Mg6Ir7Al16 (Fm-3m, cubic)
functional: r²SCAN
interband contribution to ε2 at 3 eV: 9.9
interband contribution to ε2 at 5 eV: 8.1

VNiZn2 (P4/mmm, tetragonal)
functional: r²SCAN
color coordinate L*: 79
a* coordinate in CIELAB color space: 1
b* value: -1
CIELAB chroma C*: 2

Ra2SrOsO6 (I4/m, tetragonal)
functional: r²SCAN
Ra 6d contribution to N(EF) in states per eV per Ra atom: 0.11
Sr 4d contribution to N(EF) in states per eV per Sr atom: 0.11
Os 5d contribution to N(EF) in states per eV per Os atom: 2.56
O 2p contribution to N(EF) in states per eV per O atom: 0.41

GdNiCuSi2 (I-4m2, tetragonal)
functional: r²SCAN
volume: 15.4 Å³/atom

Rb2Li3AlO4 (Ibam)
functional: r²SCAN
energy separation between the two highest valence bands: 0.26 eV

vacancy-ordered double perovskite Cs2TeBr6 (Fm-3m, cubic)
functional: r²SCAN+rVV10
energy above the convex hull: 0.0 meV/atom
cohesive energy: 2.69 eV atom⁻¹
theoretical density: 4.52 g/cc
energy of formation including the spin-orbit interaction: -1.246 eV atom⁻¹

RbLi2SbI6 (R-3, rhombohedral)
functional: r²SCAN shifted to the HSE06 gap with spin–orbit coupling
zero-frequency electronic refractive index: 2.16
optical permittivity ε_opt: 4.68
589 nm refractive index: 2.37
zero-frequency electronic birefringence Δn(0): 0.081
Δn(589 nm): 0.127
Vd: 5.9

CsPd2Hg (R-3m, rhombohedral)
functional: r²SCAN
DOS at EF: 0.28 per eV per atom

SrAu2GeSe2S2 (C2, monoclinic)
functional: r²SCAN+rVV10
stiffness matrix element C46: -2.3 GPa

Sc4MgAg5 (P4/mmm)
functional: r²SCAN
number of electrons in occupied 3d states per Sc atom: 1.9
band center ε_3d − EF of occupied Sc states: -1.78 eV
number of electrons in occupied 4d states per Ag atom: 9.8
band center ε_4d − EF of occupied Ag states: -5.35 eV

BaGd2Si3O10 (P21/m, monoclinic)
functional: r²SCAN
shear modulus: 34.1 GPa
Young modulus: 91.1 GPa
Poisson's ratio: 0.34
theoretical density: 5.20 g/cc
inverse volume compressibility: 89.7 GPa
universal anisotropy index A^U: 3.0

MgIr2 (C2/m, monoclinic)
functional: r²SCAN
E_form: -0.24 eV atom⁻¹

RbAgCoCl4 (P21/m, monoclinic)
functional: r²SCAN+U+rVV10
electron density-of-states effective mass: 9.7 m_e
effective density of states in the conduction band at 300 K: 7.6e+20 per cm³
energy separation to the next conduction band of the same spin: 0.13 eV
effective mass of holes: 4.0 m_e
mh* (DOS): 8.8 m_e
300 K effective density of valence-band states NV: 6.5e+20 per cm³

Ca2Ir2Al (Immm, orthorhombic)
functional: r²SCAN
color coordinate L*: 74
a* coordinate in CIELAB color space: 0.00
b* value: 7
CIELAB chroma C*: 7

Sc3RuZn2 (P4/mmm, tetragonal)
functional: r²SCAN
electric field gradient Vzz at Ru: 4.84 ×10²¹ V/m²
quadrupole asymmetry parameter for ruthenium: 0.00
magnitude of CQ(Ru): 53.8 MHz
highest Ru NQR frequency: 16.1 MHz
electric field gradient Vzz at Zn: -0.50 ×10²¹ V/m²
quadrupole asymmetry parameter for zinc: 0.00

Mg2Pd4AuSb (R-3m, rhombohedral)
functional: r²SCAN
plasma frequency: 5.36 eV
root-mean-square Fermi velocity: 7.16 ×10⁵ m/s
ρ0λ product: 12.7 ×10⁻¹⁶ Ω m²
min. plasma freq.: 4.38 eV
ħω_p (max): 5.79 eV
product of bulk resistivity and mean free path (ρ0λ) along the optimal axis: 11.2 ×10⁻¹⁶ Ω m²

NaTlAg2Te2 (P-3m1)
functional: r²SCAN with spin–orbit coupling
spin-splitting energy ΔE (VB): 0.00 meV
linear-in-k valence-band spin-splitting parameter: 0.00 eV Å
energy separation of the spin-split conduction bands: 0.00 meV
spin-splitting coefficient αCB: 0.00 eV Å

Cu2Au (I4/mmm, tetragonal)
functional: r²SCAN
average volume of copper atoms by Bader partitioning: 11.2 Å^3
average volume of gold atoms by Bader partitioning: 18.1 Å^3

La6Ge2AsS3 (C2/m, monoclinic)
functional: r²SCAN+rVV10
volume: 28.0 Å³/atom

HfNb2Au6 (R-3m)
functional: r²SCAN
400–700 nm absorption cross section per volume of a sphere in water in the small-particle limit: 12 μm²/μm³
700–1350 nm absorption cross section per volume of a sphere in water in the small-particle limit: 2.9 μm²/μm³

Mg14ZrZn (P-6m2, hexagonal)
functional: r²SCAN
average partial charge on magnesium by Bader partitioning: 0.59 e
average partial charge on zirconium by Bader partitioning: -5.79 e
average partial charge on zinc by Bader partitioning: -2.25 e

Hf3SnC (Cmcm, orthorhombic)
functional: r²SCAN
distance between the nearest hafnium and carbon atoms: 2.27 Å
distance between the nearest hafnium and tin atoms: 2.97 Å

Zr6CS3 (P21/c, monoclinic)
functional: r²SCAN
distance between the nearest zirconium and carbon atoms: 2.28 Å
distance between the nearest zirconium and sulfur atoms: 2.54 Å

ScRh4Si2 (Pnma, orthorhombic)
functional: r²SCAN
distance between the nearest rhodium and silicon atoms: 2.30 Å
distance between the nearest scandium and rhodium atoms: 2.66 Å

LiTlCdTe2 (C2/m)
functional: r²SCAN+rVV10
distance between the nearest lithium and tellurium atoms: 2.75 Å
distance between the nearest cadmium and tellurium atoms: 2.83 Å
distance between the nearest thallium and tellurium atoms: 3.46 Å

Fe2Pd6Al (Fmmm, orthorhombic)
functional: r²SCAN with spin–orbit coupling
magnetocrystalline anisotropy energy per unit volume: 0.19 MJ/m³
magneto-crystalline anisotropy energy E_MCA: 0.077 meV per magnetic atom
anisotropy field: 0.69 T
magnetic hardness parameter: 0.70
theoretical (BH)_max: 98 kJ/m³
spin-only magnetisation: 0.70 T

KC6O3NH2Cl2 (P-1, triclinic)
functional: HSE06
theoretical Eg^dir: 2.19 eV
theoretical energy gap including spin-orbit interaction: 2.19 eV

Cu2ZnO4 (Fd-3m, cubic)
functional: r²SCAN
average volume of copper atoms by Bader partitioning: 7.5 Å^3
average volume of zinc atoms by Bader partitioning: 10.5 Å^3
average volume of oxygen atoms by Bader partitioning: 11.3 Å^3

Fr2In4O7 (P-31m, trigonal)
functional: r²SCAN
energy separation between the two highest valence bands: 0.03 eV

α-NaHg
functional: r²SCAN
DOS at EF: 0.35 per eV per atom

TlVI4 (P-1)
functional: r²SCAN+U+rVV10
V magnetic moment: 2.10 Bohr magnetons

RhAuSn4 (P4/mmm)
functional: r²SCAN
ρλ along the worst axis: 16.6 ×10⁻¹⁶ Ω m²